Calculated properties

* two-atom system of uncharged S and Ag in free space, lowest-lying state found, measured from the free-atom dissociation limit: scalar-relativistic MP2 (remark: not checked against measurements) potential energy of interaction with the atoms 0.6 Å apart 793.8 eV, potential energy of interaction with the atoms 0.7 Å apart 483.1 eV, potential energy of interaction with the atoms 0.8 Å apart 289.6 eV, potential energy of interaction with the atoms 0.9 Å apart 173.1 eV, potential energy of interaction with the atoms 1 Å apart 105.6 eV, potential energy of interaction with the atoms 1.1 Å apart 65.57 eV
* reaction 2 NH2* → NH3* + NH* on N/Ti-terminated TiN(100): harmonic transition-state theory on RPBE//rev-vdW-DF2 (remark: a lower minimum than the products' lies just after the saddle) log10 kb (s⁻¹ per site, unit coverages) at 300 °C 12.7
* ZnO, N replacing O complexed with F replacing O, in the q = 0 charge state: DFT (r2SCAN) (remark: such values missed their lab check) initial-state O 1s core-level shift (CLS) in binding energy vs. pristine bulk, mean over 2 atoms 2.8 Å from the defect centre -0.01 eV, O 1s initial-state CLS (binding-energy scale, perfect-crystal reference) of one atom at a distance of 3.9 Å from the defect centre 0.14 eV, O 1s initial-state CLS (binding-energy scale, perfect-crystal reference) of one atom at a distance of 4.3 Å from the defect centre 0.19 eV, initial-state O 1s core-level shift (CLS) in binding energy vs. pristine bulk, mean over 2 atoms 4.6 Å from the defect centre 0.19 eV
* CH₂CHI/Rh(111): detailed balance with unit sticking on r²SCAN+rVV10//rev-vdW-DF2 (remark: the same calculation in rev-vdW-DF2 missed its lab check on binding energies; some starts fell apart, so it may be short-lived; the slab's lower magnetic state isn't used) log10(kd/s⁻¹) for desorption at 200 °C -8.9, log10(kd/s⁻¹) for desorption at 300 °C -4.4, log10(kd/s⁻¹) for desorption at 400 °C -1.2
* FeCl₃(H₂O)₂⁻ (aq), trigonal bipyramidal, quintet: B3LYP-D4/C-PCM with no outer waters length of the shortest Fe–Cl bond 2.318 Å, Fe–Cl bond length (max) 2.388 Å, Fe–OH2 bond length 2.261 Å
* Hf at the (10-11)[1-210] symmetric tilt grain boundary in hcp Ru, one solute atom per 0.66 nm²: RPBE (remark: only its sign in r2SCAN was checked against measurements) Rice-Wang change in work of separation per solute atom, solute at its most stable site on either fracture surface (negative if embrittling) -0.56 eV
* clean Cu(111), reaction CoCp2 → Co(C5H5)* + C5H5* (CoCp2 = bis(cyclopentadienyl)cobalt), in-plane cell area 0.88 nm²: r²SCAN+rVV10 (remark: not checked against measurements) ΔE, separated reactants → adsorbed products -1.71 eV
* gaseous ScCp2(OH): PBE0-D3(BJ) permanent electric dipole moment 1.32 D, HOMO energy level -6.33 eV, theoretical HOMO/LUMO gap, ΔEH-L 5.04 eV, zero-point vibrational energy 476.2 kJ/mol, standard-state entropy at 298 K 450 J/(mol K), ω of the strongest IR band (harmonic) 804 cm⁻¹
* 4H-SiC (space group P63mc), Si on C's site next to a vacancy of C, 4H polytype, charge -1, spin 1/2, on the quasi-cubic site of C and the quasi-cubic site of C, about C1 symmetry, nucleus: Si with 3 C at 1.90 to 1.97 Å, with the most spin: PBEsol on HSE06 geometries (remark: the isotropic part lacks core polarization) A_iso(²⁹Si) -329 MHz, ²⁹Si anisotropic HFCC A_aniso (A∥ = A_iso + 2A_aniso) -26.1 MHz
* amorphous WO3 with 4.1 OH per nm² (a model of tungsten's native oxide) versus amorphous SiO2 with 4.1 OH per nm², initial uptake of tricarbonyl(trimethylenemethane)ruthenium after the inhibitor butylphosphonic acid (100 Pa; a full layer wherever it stays), precursor at 10 Pa: transition-state theory on rev-vdW-DF2//r²SCAN+rVV10 (no better than guessing on published processes) (remark: this method missed its lab check on sticking probabilities; first steps on ideal surfaces, not a film's selectivity; one patch of a glass that a learned potential made; the limits are for a further step that takes 1 s or no time; the reference surface relaxed to a lower form; the slab has a lower form; this approach missed its lab check on selectivity; uptake on SiO2 may be too high; uptake on oxidised W is rough) lower bound on log10 of the oxidized W:SiO₂ uptake-rate ratio at 150 °C 11.3, lower bound on log10 of the oxidized W:SiO₂ uptake-rate ratio at 250 °C 6.8, lower bound on log10 of the oxidized W:SiO₂ uptake-rate ratio at 350 °C 3.7, upper limit of the common logarithm of the ratio of the uptake rate on oxidized tungsten to that on SiO₂ at 150 °C 15.2, upper limit of the common logarithm of the ratio of the uptake rate on oxidized tungsten to that on SiO₂ at 250 °C 12.4, upper limit of the common logarithm of the ratio of the uptake rate on oxidized tungsten to that on SiO₂ at 350 °C 10.5
* anatase TiO₂:Sc,Ta (1 Sc and 1 Ta at Ti sites, 16-formula-unit cell), Pmm2 symmetry, lowest in energy of the configurations tested, relaxed at zero stress: DD-PBE0 on r²SCAN+rVV10 geometries (remark: not checked against measurements) theoretical bandgap 3.58 eV
* Si(OEt)4 adsorbed on bare Ir(111), molecular adsorption, coverage 0.98 nm⁻²: r²SCAN+rVV10 shortest bond from adsorbate O to surface Ir 2.40 Å, largest-magnitude change in C-O bond length on adsorption (signed) 0.035 Å, largest-magnitude change in Si-O bond length on adsorption (signed) 0.029 Å, largest-magnitude change in C-H bond length on adsorption (signed) 0.015 Å